Within r²SCAN on r²SCAN+rVV10 geometries, a C atom (in a molecule with no bond to the surface; bonded to 3 H and C; one of 2 alike) of intact adsorbed HNEt2 on α-cristobalite SiO$_2$ (101) with silanol number α$_{OH}$ = 4.9 nm⁻² (single silanols) (coverage = 0.61/nm2) (remark: at best metastable, as a reacted form is lower) is found to have a ground-state Bader charge of C of 0.03 e, a final-state partial charge on C from Bader analysis, including the charge of the core hole of -1.09 e and a core-hole-induced increase in the adsorbate's Bader electron count (overestimates CT) of 0.05. Within r²SCAN on r²SCAN+rVV10 geometries, a C atom (bonded to H and 2 C; one of 5 alike) of intact adsorbed aniline on clean In$_{0.5}$Ga$_{0.5}$As(110) (coverage = 0.69/nm2) (remark: the alloy is an ordered stand-in) is found to have a ground-state Bader charge of C of -0.12 e, a final-state partial charge on C from Bader analysis, including the charge of the core hole of -1.29 e, a core-hole-induced increase in the adsorbate's Bader electron count (overestimates CT) of 0.23 and an initial-state C 1s CLS range over like atoms (max − min) of 0.23 eV. A C atom (bonded to O and 2 C, and to Ta of the surface) of intact adsorbed acetone on structurally distorted (100)-oriented cubic TaN with a bare surface (coverage = 0.65/nm2) was studied in r²SCAN on r²SCAN+rVV10 geometries (remark: the thin slab distorts; the surface is metastable, as it has a lower form), where its ground-state Bader charge of C equals 0.12 e, its final-state partial charge on C from Bader analysis, including the charge of the core hole equals -0.63 e and its core-hole-induced increase in the adsorbate's Bader electron count (overestimates CT) equals 0.58. A C atom (bonded to 3 H and C; one of 2 alike) of intact adsorbed AlMe2(OiPr) on bare (110)-oriented tungsten surface (coverage = 0.88/nm2) was studied in r²SCAN on r²SCAN+rVV10 geometries (remark: at best metastable, as a reacted form is lower), where its ground-state Bader charge of C equals -0.02 e, its final-state partial charge on C from Bader analysis, including the charge of the core hole equals -1.12 e, its core-hole-induced increase in the adsorbate's Bader electron count (overestimates CT) equals 0.41 and its initial-state C 1s CLS range over like atoms (max − min) equals 0.18 eV.